Calculated properties

According to HSE06-D3(BJ)//r2SCAN+rVV10, the reaction Sn(THF)2* + 4 F* → Sn vacancy + SnF4(THF)2(g) at a top Sn atom (originally bonded to 6 F) on SnF₄(001) (simulation cell with a 1.65 nm² cross-section parallel to the surface) (remark: not checked against measurements; a state may be metastable) has an E_des of the etch product of 3.52 eV.
According to r2SCAN, interstitial H (Hᵢ) diffusion in tetragonal Ta₄N₃ [I4/mmm, no. 139] (remark: not checked against measurements) has an activation energy for migration in the (001) plane neglecting zero-point energy of 2.89 eV and an energy barrier to diffusion parallel to the (001) plane including zero-point vibrational energy of 2.98 eV.
According to rev-vdW-DF2 + harmonic transition-state theory, outward migration of atomic fluorine at the silicon-terminated (021) surface of ZrSi₂ (cell axes with c < a < b, adsorbed F at 4.9 nm⁻² (3/cell), least-bound atom only, rest left on the surface, outward from its best site 2.58–5.16 Å into the slab to its best site in the top 2.58 Å) (remark: not checked against measurements; the saddle leads to a state with another adatom moved) has a base-10 logarithm of the rate constant in s⁻¹ at 200 °C of 7.8, a base-10 logarithm of the rate constant in s⁻¹ at 300 °C of 8.7 and a base-10 logarithm of the rate constant in s⁻¹ at 400 °C of 9.3.
At the LAK ΔSCF on r2SCAN geometries level, an In atom (neighbours O at 2.06, 2.15, 2.18, 2.19, 2.20 and 2.29 Å; nearest metal Ga at 3.00 Å; 3.15 Å from the defect) at interstitial H (charge +1; as a hydroxyl; nearest metals Ga at 2.5 Å, Ga at 2.6 Å, Ga at 2.8 Å, Ga at 2.9 Å and In at 3.1 Å) in amorphous In-Ga-O with In:Ga = 1:2 (remark: not checked against measurements; a learned potential made the glass; includes a lasting rearrangement of the glass; without the cell's charged background, about 0.2 eV higher per unit of positive charge) shows a core-electron binding energy shift ΔCEBE of In 3d from the In mean in the defect-free film of -0.18 eV.
According to HSE06 ΔSCF on r2SCAN geometries, an O atom (neighbours Ga at 1.86 Å (which has 4 O), In at 2.06 Å (4 O), In at 2.18 Å (6 O)) in amorphous In-Ga-Zn oxide (In:Ga:Zn = 3:1:1) (defect-free, quenched sample 5) (remark: not checked against measurements; a learned potential made the glass) has a core-electron binding energy shift ΔCEBE of O 1s from the O mean in the defect-free film of 0.09 eV.
According to LAK with a full core hole on r2SCAN geometries, an O atom (neighbours Ga at 1.81 Å (which has 4 O), Ga at 1.83 Å (4 O), Zn at 2.08 Å (5 O); 2.68 Å from the defect) at an O vacancy (charge 0; the missing O was bonded to 3 Ga; nearest metals Ga at 1.6 Å, Ga at 1.7 Å, Ga at 2.3 Å, Ga at 3.2 Å and Ga at 3.3 Å) in amorphous Ga-Zn-O with Ga:Zn = 5:1 (broadening of 1 eV, energy axis shifted so the ZnO peak matches experiment) (remark: not checked against measurements; a learned potential made the glass; includes a lasting rearrangement of the glass) has an absolute height of the 1st of 4 peaks in the oxygen K-edge absorption spectrum of 0.87 Mb, an oxygen K-edge photoabsorption cross section at peak 2 of 4 of 0.68 Mb, an oxygen K-edge X-ray absorption cross section at peak 3 of 4 of 0.58 Mb and an O K-edge XAS peak cross-section (peak 4 of 4) of 0.48 Mb.
At the r2SCAN level, B on Ga's site next to interstitial N in wurtzite GaN [P63mc] (charge +3, Cs symmetry, local vibrational mode: the 2nd highest of 13) shows a harmonic frequency of 1166 cm⁻¹ and a harmonic wavenumber ν̃ after ¹¹B → ¹⁰B isotope substitution of the defect boron atom of 1205 cm⁻¹.
According to r2SCAN, ZrO₂:La (Pca2₁, 6.25% cation-site substitution, 1.56% of O sites vacant for charge balance) (epitaxially strained to the (001) plane of the polar phase at +1% biaxial strain, in its own lowest-energy orientation, single Zr₃₀La₂O₆₃ SQS) (remark: not checked against measurements) has a shortest axis of the pseudocubic unit cell of 5.079 Å, a middle pseudocubic lattice parameter of 5.150 Å and a longest pseudocubic lattice constant of 5.370 Å.
According to LAK on r2SCAN geometries, a Zn atom (bonded to 4 O; 2.79 Å from the defect) at an O vacancy (charge +2; the missing O was bonded to 4 Zn; nearest metals Zn at 1.5 Å, Zn at 1.9 Å, Zn at 2.8 Å, Zn at 2.9 Å and Zn at 3.0 Å) in amorphous In-Zn-O with In:Zn = 1:3 (remark: such values missed their lab check; a learned potential made the glass; includes a lasting rearrangement of the glass) has a ⁶⁷Zn C_Q of 25.8 MHz.
At the r2SCAN+rVV10 level, a shorted capacitor of polar (Pca21) Hf0.5Zr0.5O2 (001) between Si-ended CoSi2(001) electrodes (8 cation planes thick, ordered alloy, fluorite-type CoSi2 strained to fit the film, abrupt single-domain model, polarization counted from cubic fluorite, with 1/2 N added for each outermost cation at its top interface, polarized away from the top interface, at the interface that the polarization points away from) (remark: not checked against measurements; the electrode is strained by up to 5.1%) shows an areal density of contacts between hafnium in the film and silicon in the electrode of 3.8 per nm², a minimum d(Hf–Si) across the interface (film Hf, electrode Si) of 3.14 Å, an average Hf–Si contact length (Hf in the film, Si in the electrode) of 3.14 Å, an areal density of contacts between zirconium in the film and silicon in the electrode of 3.8 per nm², a minimum d(Zr–Si) across the interface (film Zr, electrode Si) of 3.27 Å and an average Zr–Si contact length (Zr in the film, Si in the electrode) of 3.27 Å.
According to optB88-vdW//rev-vdW-DF2, the reaction WCl5(g) + 5/2 Al(CH3)3(g) → W(s) + 5/2 Al(CH3)Cl2(g) + 5/2 C2H6(g) (remark: this method missed its lab check, putting depositions too far uphill) has a ΔE_elec of reaction of -6.16 eV, a ΔG_rxn (200 °C, each gas at 1 bar) of -6.44 eV, a ΔG_rxn (300 °C, each gas at 1 bar) of -6.53 eV and a ΔG_rxn (400 °C, each gas at 1 bar) of -6.62 eV.
According to r2SCAN, α-Ga₂O₃ (R-3c) with Zr/(Zr+Ga) = 3.12% (1.3×10²¹ cm⁻³) (neutral dopants in a periodic supercell, undoped r2SCAN lattice parameters, without SOC) (remark: not checked against measurements) has a VBM shift upon doping, with host-core alignment of -0.064 eV, a VBM spectral weight of 96 %, a Zr contribution to the valence band maximum of 0.1 %, a change in CBM energy due to doping, with the host atom cores as reference of 0.063 eV, a spectral weight retained by the conduction band edge of 96 % and a Zr-projected weight of the conduction-band edge of 0.4 %.
At the r2SCAN on r2SCAN+rVV10 geometries level, an O atom (in CH3AlClO3; bonded to 2 O; accepting an H bond from O) of the adsorbed product of the step O-AlMeCl* + O3 → O-AlCl(OOOMe)* (earlier: AlMe2Cl monomer binds at O-H and loses Me as CH4) on hydroxylated (0001) surface of α-Al₂O₃ with a bridging OH density of 15.3 nm⁻² (surface coverage 0.73 nm⁻²) (remark: the product may have lower forms) shows a ground-state Bader charge of O of -0.12 e.
At the harmonic transition-state theory on rev-vdW-DF2 level, the reaction CHC* → CH* + C* on Ru/Si-terminated CsCl-type RuSi(110) precovered with 14.4 Si per nm² (0.97 nm² of surface per periodic cell) (remark: this method missed its lab check on clean surfaces' barriers; an adsorbed state may be short-lived; the surface itself rearranges) shows a lg(k_fwd/s⁻¹) at 200 °C of -6.0, a lg(k_fwd/s⁻¹) at 300 °C of -2.6 and a lg(k_fwd/s⁻¹) at 400 °C of -0.2.
According to LAK on r2SCAN geometries, an H atom (of a hydroxyl; nearest O at 0.990 and 1.65 Å; its O has Ga at 1.89 Å (which has 4 O), Zn at 2.09 Å (4 O), Zn at 2.45 Å (5 O)) at interstitial H (charge -1; as a hydroxyl; nearest metals Ga at 2.2 Å, Ga at 2.2 Å, Zn at 2.4 Å, Ga at 2.9 Å and Ga at 3.1 Å) in amorphous Ga-Zn-O with Ga:Zn = 2:1 (remark: such values missed their lab check, which had only other elements; a learned potential made the glass; metals trap two of the electrons) has a ²H C_Q of 0.206 MHz and an EFG asymmetry parameter η of 0.13.
At the r2SCAN with semicore states level, a Zn atom (bonded to 4 O at 1.92 to 2.10 Å) in amorphous In-Ga-Zn oxide (In:Ga:Zn = 2:1:3) (defect-free, quenched sample 7) (remark: such values missed their lab check; a learned potential made the glass) shows a ⁶⁷Zn C_Q of 29.8 MHz.
At the PBEsol (partly with r2SCAN force constants) + T-matrix and Boltzmann transport level, Cl_{C} in 4H-SiC (4H phase, 1×10²⁰ cm⁻³ defects on C h sites, charge state -1, without free-carrier scattering) (remark: the same calculation in r2SCAN missed its lab check on dopants that give free carriers; the defect's scattering is probably a little low; from a small supercell, whose images affect the defect strongly) shows a mean phonon scattering rate at 2 THz due solely to defect-induced IFC changes of 0.23 ns⁻¹, a mean phonon scattering rate at 3 THz due solely to defect-induced IFC changes of 1.6 ns⁻¹, a mean phonon scattering rate at 4 THz due solely to defect-induced IFC changes of 7.8 ns⁻¹, a mean phonon scattering rate at 6 THz due solely to defect-induced IFC changes of 120 ns⁻¹, a mean phonon scattering rate at 8 THz due solely to defect-induced IFC changes of 160 ns⁻¹ and a mean phonon scattering rate at 12 THz due solely to defect-induced IFC changes of 130 ns⁻¹.
At the r2SCAN+rVV10 level, a C atom (in C4H13N2Si; bonded to 3 H and N; one of 4 alike) of the adsorbed product of the step SiH(NMe2)3 → SiH(NMe2)2* + NMe2* on clean (1̄11) face of HfO₂ in the monoclinic phase (surface coverage 0.76 nm⁻²) (remark: the product may have lower forms) shows a shortest C–H bond of 1.09 Å, a maximum C–H bond length of 1.10 Å, a d_C-N of 1.47 Å and a height above the topmost non-hydrogen atom of the adsorbate-free surface of 1.9 Å.
According to HSE06 ΔSCF on r2SCAN+rVV10 geometries, a Cl atom (bonded to Nb; Cl-Nb 2.27 Å) of intact adsorbed NbCl5 on Si(100)-(2×1) with one OH and one H coadsorbed on each dimer in a non-alternating arrangement along the row (surface coverage 0.85 nm⁻²) (remark: not checked against measurements; the surface is metastable, as it has a lower form; less sure, as electrons probably drifted into a level that the hole pulls down) has a Cl 2p3/2 core-electron binding-energy shift relative to molecular NbCl₅ in the gas phase, Cl bound to Nb, mean over 5 atoms of -2.05 eV.
At the DD-r2SCAN level, Ga on Hf's site next to N on O's site in HfZrO4 [Pc] (an ordered alloy, in its lowest form at each charge) (remark: its two charges lie on unlike sites or axes; not checked against measurements) shows a (+/2+) CTL above the VBM of 2.16 eV, a d(ET − EV)/dp, +2/+1 level of 3 meV/GPa and a pressure coefficient of EC − ε(+2/+1) of 10 meV/GPa.
At the r2SCAN with semicore states level, an O atom (bonded to 3 In and 1 Zn at 1.95 to 2.52 Å) in a-In–Ga–Zn–O with cation ratio In:Ga:Zn = 10:1:1 (defect-free, melt-quenched sample 5) (remark: such values missed their lab check; a learned potential made the glass) shows a ¹⁷O quadrupole coupling constant (C_Q) of -2.87 MHz.
At the r2SCAN-D4//ωB97X-D3(BJ) level, the product complex of the gas-phase ligand exchange AlF3 + Al(N(CH3)2)3 → Al(N(CH3)2)F2 + Al(N(CH3)2)2F (spin-zero state) (remark: not checked against measurements) shows an enthalpy relative to the separated reactants at 298 K of -299.8 kJ mol⁻¹.
According to r2SCAN with half a core hole, a random O atom in a-In–Ga–Zn–O with cation ratio In:Ga:Zn = 1:4:1 (defectless) (remark: such values missed their lab check; a learned potential made the glass) has an O K-edge onset (σ = 0.25 Mb, 1 eV broadening, calibrated to expt. ZnO peak, avg. of 64 sites) of 532.52 eV, a lowest O K-edge XAS onset energy among 64 sites (at a cross section of 0.25 Mb, broadened by 1 eV, aligned to the experimental ZnO peak) of 531.29 eV, a 64-site maximum of the O K-shell photoabsorption threshold Eth (0.25 Mb crossing, 1 eV smearing, calibrated to the experimental ZnO peak position) of 533.57 eV, a 1σ spread in the O K-edge onset energy across 64 sites of 0.47 eV, an O K-edge absorption onset averaged over the 12 sites bonded to 2 Ga and 1 Zn (0.25 Mb threshold, 1 eV broadening, calibrated to the measured ZnO peak) of 532.68 eV and a mean O K-edge NEXAFS onset of the 14 sites having 3 Ga as bonded neighbours (threshold of 0.25 Mb, spectra broadened by 1 eV and calibrated to the experimental peak of ZnO) of 532.86 eV.
At the r2SCAN level, an O atom (bonded to 1 In, 1 Ga and 2 Zn; 2.34 Å from the defect) at an O vacancy holding one H (charge +1; as H on metal; the missing O was bonded to 1 Ga and 3 Zn; nearest metals Zn at 1.6 Å, Ga at 2.3 Å, Zn at 2.5 Å, Ga at 3.0 Å and Zn at 3.2 Å) in a-In–Ga–Zn–O with cation ratio In:Ga:Zn = 1:3:6 (remark: not checked against measurements; a learned potential made the glass; without the cell's charged background, about 0.2 eV higher per unit of positive charge; with the core hole its sign may differ) shows an initial-state ΔBE(O 1s) vs. the O mean in the defect-free film of 0.67 eV and an initial-state ΔBE(O 1s) vs. the same atom without the defect of 0.51 eV.
According to binary-encounter-Bethe (BEB) theory on Hartree-Fock orbitals with an ωB97M-V threshold, gaseous Hf(OMe)3(OSiMe3) (name: trimethoxo(trimethylsiloxo)hafnium) (remark: not checked against measurements) has a maximum total electron ionization cross section σ_max of 29.6 Å² and an electron energy at the peak of the ionisation cross section of 80 eV.
According to rev-vdW-DF2, the reaction Ru(hfac)(a) + H(a) → Ru(a) + Hhfac(a) on Ru(0001) (Hhfac: hexafluoroacetylacetone (enol), hfac: hexafluoroacetylacetonate) (remark: this method missed its lab check; the barrier may be far too high, as the path may not begin at the reactant's lowest pose; an earlier saddle may be higher) has an ETS − EIS, with the reactants adsorbed separately as the initial state of 1.42 eV.
At the r2SCAN level, the (Hᵢ + Y_{Ge}) complex in alpha-quartz GeO₂ [P3₁21, no. 152] (charge 0, C1 symmetry, local vibrational mode: the 4th highest of 4, mostly of atoms other than the defect's H, in a phonon gap) (remark: its lab check passed, but had no case like this) shows a H→D isotope shift of the defect's harmonic vibrational frequency of -9.1 cm⁻¹, a H/D wavenumber ratio in the harmonic approximation on deuteration of the defect of 1.025 and a harmonic wavenumber shift Δν for ¹⁸O-for-¹⁶O substitution at one oxygen atom 0.98 Å from the defect's hydrogen of -14.4 cm⁻¹.
According to rev-vdW-DF2//r2SCAN+rVV10, the etch step (*C)2(*CH)CH + HCl(g) → (*C)2CHCl + *CH2 (HCl breaking the C-C dimer bond) on diamond(100)-(2×1), with one H on each dimer atom (computational cell spanning 1.01 nm² in the surface plane) (remark: r2SCAN+rVV10 missed its lab check on barriers; a higher saddle may lie on the way; the saddle covers only a later part of the step; the saddle covers only part of the step) has an Ea (reverse) of 0.31 eV.
At the r2SCAN+rVV10 level, cation–anion codoped Pca2₁ ZrO₂ (Al on 6.25% of cation sites, H on 3.12% of anion sites) (zero stress, one Zr₃₀Al₂O₆₂H₂ special quasirandom structure (SQS)) shows an effective CN of Al of 5.7, a mean Al bond length of 1.942 Å, an effective CN of Zr of 6.6, a mean Zr bond length of 2.134 Å, an effective CN of O of 3.3 and a mean O bond length of 2.121 Å.
At the rev-vdW-DF2 level, hydrogen transfer from cyclo[CH₂CH₂CH₂CH₂CH₂]* to the mixed Si–Ti-terminated C54-TiSi₂(131) surface (axes a < b < c), giving cyclo[CH₂CH₂CH₂CH₂CH]* + H* (remark: not checked against measurements) shows a ΔE_rxn (species adsorbed separately) of 0.12 eV.
According to binary-encounter-Bethe (BEB) theory on Hartree-Fock orbitals with an ωB97M-V threshold, gaseous PMe2(tBu) (name: (tert-butyl)dimethylphosphine) (remark: not checked against measurements) has a Maxwellian electron-impact ionization rate coefficient at Te = 2 eV of 6.6e-16 m³/s, a Maxwellian electron-impact ionization rate coefficient at Te = 3 eV of 4.5e-15 m³/s, a Maxwellian electron-impact ionization rate coefficient at Te = 5 eV of 2.7e-14 m³/s and a Maxwellian electron-impact ionization rate coefficient at Te = 10 eV of 1.4e-13 m³/s.
At the r2SCAN on PBEsol geometries level, randomly distributed substitutional Ge on Al sites in cubic NiAl [Pm3̄m, no. 221] (12% of Al sites, equivalent to 6.1 per 100 total lattice sites) shows an approximate Ni share of the projected DOS at the Fermi level of 89 %, an approximate Al share of the projected DOS at the Fermi level of 8 % and an approximate Ge share of the projected DOS at the Fermi level of 3 %.